Calculated properties

crystal & case & method & remark & result \\
\hline
amorphous MgAl2O4 & interstitial C, mean over sites & HSE06 & this method failed its lab check; a learned potential made the glass & transition level above valence band (0/-1) 3.49 eV; transition level below conduction band (0/-1) 1.68 eV; transition level above valence band (-1/-2) 4.37 eV; transition level below conduction band (-1/-2) 0.81 eV; transition level above valence band (-2/-3) 4.21 eV; transition level below conduction band (-2/-3) 0.96 eV \\
amorphous Ga$_2$O$_3$ & $\mathrm{V_{O}}$, mean over sites & HSE06 & this method failed its lab check; a learned potential made the glass & transition level above valence band (+2/+1) 3.61 eV; transition level below conduction band (+2/+1) 0.14 eV; transition level above valence band (+1/0) 2.46 eV; transition level below conduction band (+1/0) 1.29 eV; transition level above valence band (+2/0) 3.04 eV; transition level below conduction band (+2/0) 0.71 eV \\
amorphous GeO$_2$ & $\mathrm{Cu_{i}}$, mean over sites & r2SCAN & the same calculation in HSE06 failed its lab check; a learned potential made the glass & transition level above valence band (+2/+1) 0.70 eV; transition level above valence band (+1/0) 3.47 eV; transition level above valence band (0/-1) 3.12 eV; transition level above valence band (+1/-1) 3.29 eV \\
amorphous HfO$_2$ & $\mathrm{F_{O}}$, mean over sites & HSE06 & this method failed its lab check; a learned potential made the glass; the carrier often lies away from the defect & transition level above valence band (+1/0) 4.89 eV; transition level below conduction band (+1/0) 0.73 eV \\
amorphous InGaZnO4 & La on In's site, mean over sites & r2SCAN & the same calculation in HSE06 failed its lab check; a learned potential made the glass & transition level above valence band (+1/0) -0.05 eV \\
amorphous SiO2 & Y on Si's site, mean over sites & r2SCAN & the same calculation in HSE06 failed its lab check; a learned potential made the glass & transition level above valence band (0/-1) 1.72 eV \\
amorphous TiO$_2$ & $\mathrm{C_{O}}$, mean over sites & HSE06 & this method failed its lab check; a learned potential made the glass; the carrier often lies away from the defect & transition level above valence band (0/-1) 3.74 eV; transition level below conduction band (0/-1) 0.50 eV; transition level above valence band (-1/-2) 3.24 eV; transition level below conduction band (-1/-2) 1.00 eV \\
amorphous Y2O3 & S on O's site, mean over sites & HSE06 & this method failed its lab check; a learned potential made the glass; the carrier often lies away from the defect & transition level above valence band (0/-1) 4.79 eV; transition level below conduction band (0/-1) 0.36 eV \\
amorphous SrTiO$_3$ & electrons trapped by the film itself, mean over sites & r2SCAN & the same calculation in HSE06 failed its lab check; a learned potential made the glass & transition level above valence band (0/-1) 3.41 eV; transition level above valence band (-1/-2) 3.94 eV; transition level above valence band (0/-2) 3.67 eV \\
amorphous Sc$_2$O$_3$ & $\mathrm{C_{i}}$, mean over sites & r2SCAN & the same calculation in HSE06 failed its lab check; a learned potential made the glass & transition level above valence band (-2/-4) 3.27 eV; transition level above valence band (+2/-1) 2.70 eV; transition level above valence band (+2/-2) 2.76 eV \\
amorphous La2O3 & Pt on La's site, mean over sites & HSE06 & this method failed its lab check; a learned potential made the glass & transition level above valence band (+1/0) 1.67 eV; transition level below conduction band (+1/0) 3.07 eV; transition level above valence band (0/-1) 1.63 eV; transition level below conduction band (0/-1) 3.12 eV; transition level above valence band (-1/-2) 3.11 eV; transition level below conduction band (-1/-2) 1.64 eV \\
amorphous Hf2Si2O5N2 & Al on Hf's site, mean over sites & r2SCAN & the same calculation in HSE06 failed its lab check in oxides; a learned potential made the glass & transition level above valence band (0/-1) 0.31 eV \\